Simulation summary

Crystal  Space group  System  Method  Remark  Result
Al2SbAs  I-42d  holes  HSE06+SOC  -  peak τ-scaled power factor σS²/τ at 300 K 7.2 ×10¹⁰ W/(m K² s); peak τ-scaled power factor σS²/τ at 600 K 26 ×10¹⁰ W/(m K² s); peak τ-scaled power factor σS²/τ at 900 K 50 ×10¹⁰ W/(m K² s)
HfPtBa₂O₆  Fm-3m  -  DFT (r2SCAN)  -  √⟨u²⟩ per Cartesian component for Ba at 298 K 0.072 Å; √⟨u²⟩ per Cartesian component for Pt at 298 K 0.043 Å; √⟨u²⟩ per Cartesian component for Hf at 298 K 0.052 Å; √⟨u²⟩ per Cartesian component for O at 298 K 0.079 Å
SrZn2Sb2  P-3m1  -  HSE06+SOC  -  ni at 300 K 2.7e+17 cm^-3; ni at 600 K 3.3e+18 cm^-3; ni at 900 K 1e+19 cm^-3
In3AsS3  Cm  at 600 K  r²SCAN+rVV10  -  κph 0.98 W m-1 K-1; lattice thermal conductivity without isotope scattering 0.98 W m-1 K-1; lattice thermal conductivity at a grain size of 100 nm 0.83 W m-1 K-1; lattice thermal diffusivity 0.66 mm²/s; CV 1.49 MJ/(m³ K); anharmonic phonon linewidth as a percentage of phonon frequency (weighted by heat capacity) 7.1
LiNbO3-type zinc metagermanate  R3c  hole carriers  HSE06+SOC  -  thermoelectric power (TEP) at 300 K with doping of 1e+18 per cubic centimetre 738 μV K⁻¹; thermoelectric power (TEP) at 300 K with doping of 1e+19 per cubic centimetre 540 μV K⁻¹; thermoelectric power (TEP) at 300 K with doping of 1e+20 per cubic centimetre 342 μV K⁻¹; thermoelectric power (TEP) at 300 K with doping of 1e+21 per cubic centimetre 146 μV K⁻¹
Ti4Cu2O  Fd-3m  -  DFT (r2SCAN)  without LO-TO splitting  highest optical phonon frequency at Γ 460 cm⁻¹
Ba4PdO6  R-3c  -  DFT (r2SCAN)  -  mean atomic volume 17.4 Å3/atom
InCa₄O₅  I4/m  -  DFT (r2SCAN)  -  Ca–O nearest-neighbor distance 2.37 Å; In–O nearest-neighbor distance 2.39 Å
CuSrSeF  P4/nmm  hole carriers  r²SCAN+SOC  -  thermoelectric power (TEP) at 900 K with doping of 1e+18 per cubic centimetre 734 μV K⁻¹; thermoelectric power (TEP) at 900 K with doping of 1e+19 per cubic centimetre 536 μV K⁻¹; thermoelectric power (TEP) at 900 K with doping of 1e+20 per cubic centimetre 339 μV K⁻¹; thermoelectric power (TEP) at 900 K with doping of 1e+21 per cubic centimetre 147 μV K⁻¹
4H-tin(IV) selenide  -  temp. 300 K  r²SCAN+rVV10  -  cubic anharmonic force as a percentage of the harmonic force at classical thermal displacements 17; 100 × τ_4ph⁻¹/τ_total⁻¹ for heat-carrying modes 6; percentage of lattice thermal conductivity from wave-like tunnelling 1
IrAlBiO₆  P-31c  -  DFT (r2SCAN)  -  average phonon frequency of the Bi atoms 88 cm⁻¹; average phonon frequency of the Al atoms 389 cm⁻¹; average phonon frequency of the Ir atoms 201 cm⁻¹; average phonon frequency of the O atoms 446 cm⁻¹
VFeMg₁₄O₁₆  Pmmm  -  r²SCAN+U  without LO-TO splitting  highest optical phonon frequency at Γ 635 cm⁻¹
AlCo₄Mn₃  I4/mmm  -  DFT (PBEsol)  -  intrinsic resistivity at 300 K 37.0 μΩ·cm
ZnSr₂SbP  P2₁/m  hole carriers  HSE06+SOC  -  thermoelectric power (TEP) at 600 K with doping of 1e+18 per cubic centimetre 448 μV K⁻¹; thermoelectric power (TEP) at 600 K with doping of 1e+19 per cubic centimetre 256 μV K⁻¹; thermoelectric power (TEP) at 600 K with doping of 1e+20 per cubic centimetre 101 μV K⁻¹
Rb3MgH5  I4/mcm  -  DFT (r2SCAN)  -  F_vib including zero-point energy at 50 K 81 meV/atom; F_vib including zero-point energy at 100 K 77 meV/atom; F_vib including zero-point energy at 200 K 60 meV/atom; F_vib including zero-point energy at 298 K 36 meV/atom; F_vib including zero-point energy at 600 K -70 meV/atom; F_vib including zero-point energy at 1000 K -262 meV/atom
BGGS (BaGa₂GeS₆)  P1  -  DFT (r2SCAN)  -  maximum longitudinal piezoelectric stress coefficient 0.70 C/m2; maximum d33 over all directions 16.6 pC/N; maximum shear piezoelectric coefficient d 31.7 pC/N; absolute value of the hydrostatic piezoelectric charge coefficient 5.9 pC/N; largest longitudinal piezoelectric voltage constant 140 mV m/N; max. coupling kt² 5.3 %
TbKGeS₄  P2₁  -  r²SCAN+rVV10 and r²SCAN  -  second-order elastic constant C46 0.4 GPa
Zr₂BaF₁₀  C2/c  -  DFT (r2SCAN)  -  ω_max 638 cm⁻¹; highest zone-center longitudinal optical phonon frequency 638 cm⁻¹; arithmetic mean of the phonon frequencies 267 cm⁻¹; ΘD from the first moment of the phonon DOS 513 K; largest gap in the vibrational density of states (VDOS) 16 cm⁻¹; E_ZPE 49.7 meV/atom
defect chalcopyrite Al₂HgSe₄  -  -  DFT (r2SCAN)  -  wavenumber of the most intense infrared band 332 cm⁻¹; IR intensity of the most intense mode 644 km/mol; total integrated IR intensity 2169 km/mol; highest polar LO phonon frequency 392 cm⁻¹
CdCu₂O₄  I4₁/a  -  DFT (r2SCAN)  -  √⟨u²⟩ per Cartesian component for Cu at 0 K 0.036 Å; √⟨u²⟩ per Cartesian component for Cd at 0 K 0.037 Å; √⟨u²⟩ per Cartesian component for O at 0 K 0.054 Å
cesium nickel hexacyanoferrate(II) (Cs₂NiFe(CN)₆)  Fm-3m  -  DFT (r2SCAN)  -  F_vib including zero-point energy at 50 K 98 meV/atom; F_vib including zero-point energy at 100 K 95 meV/atom; F_vib including zero-point energy at 200 K 82 meV/atom; F_vib including zero-point energy at 298 K 61 meV/atom; F_vib including zero-point energy at 600 K -34 meV/atom; F_vib including zero-point energy at 1000 K -211 meV/atom
Na₂BO₃H  Pnma  -  DFT (r2SCAN)  -  E_hull 0.0 meV/atom; energy of cohesion 4.78 eV atom⁻¹; volumetric mass density 2.41 g/cc
Zn₂SrP₂  P-3m1  electron transport  r²SCAN+SOC  The undoped crystal's own electrons and holes change the coefficient by 10 μV/K or more up to 10¹⁸ per cm³ at 900 K, and the second set's often at heavier doping and lower temperature too. Those values hang on the gap, and on giving electrons and holes the same relaxation time. r2SCAN usually makes a gap too narrow. HSE06 gives these bands a gap of 1.45 eV  thermoelectric power (TEP) at 300 K with doping of 1e+18 per cubic centimetre -524 μV K⁻¹; thermoelectric power (TEP) at 300 K with doping of 1e+19 per cubic centimetre -328 μV K⁻¹; thermoelectric power (TEP) at 300 K with doping of 1e+20 per cubic centimetre -150 μV K⁻¹; thermoelectric power (TEP) at 300 K with doping of 1e+21 per cubic centimetre -47 μV K⁻¹
YInP₂O₈  I-4m2  -  DFT (r2SCAN)  without LO-TO splitting  highest optical phonon frequency at Γ 1074 cm⁻¹